Simulation summary

LDA gives rock-salt zirconium nitride (biaxial ε∥ = +3%, (001) plane) (remark: without LO-TO splitting) a highest zone-center phonon of 535 cm-1.
MACE-MPA-0 (machine-learned potential) gives CSi2 in I-4m2, tetragonal an elastic constant C44 of 85.12 GPa, a Poisson's ratio (Hill average) of 0.284, a Vickers hardness (empirical estimate) of 10.88 GPa, a longitudinal speed of sound in a polycrystal of 9.081 km/s, a transverse speed of sound in a polycrystal of 4.989 km/s and an elastic Debye temperature of 703.6 K.
PBE+U predicts that CrB2O4F in P32, trigonal has a magnetic moment of 0.1 μB/atom.
GFN1-xTB (tight binding) predicts that Ti4MgO8 in R-3m, rhombohedral (biaxial ε∥ = +0.8%, (0001) plane) has a density of states within about 0.4 eV of the Fermi level of 0.720 states/eV per atom.
LDA predicts that ReMoSe4 in Cm, monoclinic (remark: doubtful: it includes the strain energy of another functional's geometry) has a formation energy of -0.4 eV/atom.
GLLB-SC gives Si3CO8 in C2 (+1.5% biaxial strain in the (001) plane, other dimensions held) an electron effective mass of 0.57 m_e.
PBEsol gives Ge2SiN4 in Cc (-3% biaxial strain in the (010) plane) a lattice constant a of 6.551 Å, a lattice constant b of 9.665 Å, a lattice constant c of 5.632 Å, a density of 5.241 g/cm³, a mean distance to the nearest neighbour of 1.767 Å and a shortest distance from Si to its first shell of neighbours of 1.730 Å.
PBEsol predicts that an isolated sheet of SnVS4 has a density of states within about 0.2 eV of the Fermi level of 0.427 states/eV per atom, a spin polarisation near the Fermi level of 62.89 % and a largest spin moment on one atom of 0.683 μB.
GFN1-xTB (tight binding) predicts that Ga3AlP3Sb in P3m1 has a volume of 23 Å³/atom.
PBE gives SnZn4SiO8 in P2/m, monoclinic a calculated band gap of 1.6 eV.
HSE06@PBE predicts that a sheet of Hf2PtS5Se (+2% uniaxial strain in its plane, at right angles to a shortest lattice vector) (remark: doubtful) has an electron affinity of 4.6 eV.
PBE gives Ca2NdIn in Fm-3m a lattice constant a of 8.048 Å, a density of 4.322 g/cm³ and a mean distance to the nearest neighbour of 3.485 Å.
optB88-vdW gives GaBiN2 in R-3m, rhombohedral a bulk modulus of 138 GPa.
PBEsol gives ReTe2 (rhenium ditelluride) in P63/mmc, hexagonal a density of states at the Fermi level of 0.844 states/eV per atom.
PBEsol gives AgCu2Al in R3m (on the lattice of CoCu2Al) a resistivity times mean free path, ρλ (in the basal plane) of 10.16 10⁻¹⁶ Ω m² and a resistivity times mean free path, ρλ (along c) of 9.682 10⁻¹⁶ Ω m².
PET-OMat-S (machine-learned potential) predicts that Hg3CdMgS5 in Imm2, orthorhombic has a lowest optical phonon at the zone centre (negative if imaginary) of 25.76 cm⁻¹.